DFT results

The band of the rock of CH3 bonded to Si (the highest in wavenumber of 3 such; 2 modes per cell) at the reacting site after the step O-H* + SiMe3(OMe) → O-SiMe2(OMe)* + CH4 on alpha-cristobalite SiO₂ (101) surface carrying 4.9 × 10¹⁴ single silanols/cm² (simulation cell of 1.6 nm²) was studied in rev-vdW-DF2 (remark: such values missed their lab check in r2SCAN+rVV10; the product may have lower forms), where its harmonic band position averaged over modes with intensities as weights equals 822 cm^-1.